Calculations on BaAg2SiSe3S in No. 8 with r2SCAN+D3(BJ) yield an enthalpy of formation of -0.97 eV atom⁻¹.
With SevenNet-l3i5 (machine-learned potential), we obtain for ZnSnCl6 in R-3 an enthalpy of formation of -0.93 eV atom⁻¹.
With DFT-HSE06, we obtain for CrCdGaF6 in No. 149 an enthalpy of formation of -2.47 eV atom⁻¹.
With optB88-vdW, we obtain for SrAg3Si2 in No. 191 an enthalpy of formation of -0.03 eV atom⁻¹.
With DFT-HSE06, we obtain for GeSi5 in No. 44 (remark: doubtful: it includes the strain energy of another functional's geometry) an enthalpy of formation of 0.01 eV atom⁻¹.
Calculations on AsSBr in No. 11 with rVV10 yield an enthalpy of formation of -0.48 eV atom⁻¹.
With PET-OMat-S (machine-learned potential), we obtain for AgHg2BS4 in No. 82 an enthalpy of formation of -0.18 eV atom⁻¹.
With PET-MAD-S 1.6 (machine-learned potential), we obtain for LiBeAs in No. 186 an enthalpy of formation of -0.54 eV atom⁻¹.